First-principles data

formula	space group	case	method	remark	result
rock-salt CdSe	-	biaxial ε_∥ = +2%, (001) plane	PET-MAD-S 1.6 (machine-learned potential)	-	E(ε) − E(0) 6.316 meV per atom; mean in-plane normal stress in the tension-positive convention 2.106 GPa
2H-WSe2	P63/mmc	-1% uniaxial strain along [11-20]	r2SCAN+D3(BJ)	-	E(ε) − E(0) 1.317 meV per atom; uniaxial stress (tension positive) -2.021 GPa
hexagonal diamond Si	P63/mmc	+4.5% shear strain between [1-100] and [0001]	DFT-PBEsol	-	E(ε) − E(0) 5.934 meV per atom; τ 2.110 GPa
As2OSeS	P1	-2.4% biaxial (010) strain at constant perpendicular cell length	PET-MAD-S 1.6+D3(BJ) (machine-learned potential)	-	E(ε) − E(0) 3.756 meV per atom; mean in-plane normal stress in the tension-positive convention -1.242 GPa
Bi2S3	R-3c	uniaxially strained by -0.8% along [0001]	SevenNet-0 (machine-learned potential)	-	E(ε) − E(0) 0.127 meV per atom; uniaxial stress (tension positive) -0.176 GPa
WPtCu	P4/nmm	biaxial ε_∥ = -1%, (110) plane	MACE-MPA-0 (machine-learned potential)	-	E(ε) − E(0) 2.241 meV per atom; mean in-plane normal stress in the tension-positive convention -2.464 GPa
face-centered cubic Ag	-	biaxial ε_∥ = -1.5%, (111) plane	LAK	doubtful	E(ε) − E(0) 3.985 meV per atom
post-perovskite MgGeO3	-	+1% biaxial (100) strain at constant perpendicular cell length	rigid-ion Morse (force field)	-	E(ε) − E(0) 2.540 meV per atom; mean in-plane normal stress in the tension-positive convention 4.208 GPa